DFT results

1. Rb₂PtBrCl₂I [Amm2]: DFT-HSE06 electron effective mass m* 0.67 mₑ